First-principles data

Task: estimate the PET-MAD-S 1.6+D3(BJ) (machine-learned potential) result for Sr2H2BrI (space group P4mm).
Answer: formation energy per atom -1.63 eV/atom